With r2SCAN meta-GGA, we obtain for Na2CeO3 [C2/m] a net spin moment of 0.00 μB/atom. Calculations on tetragonal La5 Si3 [I4/mcm] with DFT (PBE) yield a heat of formation of -0.60 eV atom⁻¹.